Calculated properties

formula	symmetry	theory	remark	mixing enthalpy with respect to R3c ZnGeO3 and R3c CdGeO3 [meV/atom]
rhombohedral ZnCdGe2O6	R3	DFT-LDA	doubtful: it includes the strain energy of another functional's geometry	21.77